First-principles data

* Ni at the Σ13 (320)[001] STGB in fcc Cu, 1 solute atom per 0.69 nm²: r²SCAN (remark: not checked against measurements) E_seg^FS (substitutional site in bulk Cu → most stable site on either fracture surface, negative = bound) 0.01 eV